First-principles data

Within r²SCAN+D3(BJ), TiP2O6F2 [P-3m1, #164] (-1.5% biaxial strain in the (0001) plane) (remark: without LO-TO splitting) is found to have an ω_max(Γ) of 1202 cm^-1. half-Heusler CdNaAs was studied in MACE-MPA-0 (machine-learned potential) (remark: without LO-TO splitting), where its ω_max(Γ) equals 190 cm^-1. Pb3Fe2Mn [Cmmm, #65] was studied in PET-OMat-S (machine-learned potential), where its bulk modulus K equals 48 GPa. WMoRhAg [Pmmm] was studied in MS2, where its computed bandgap equals 0.00 eV.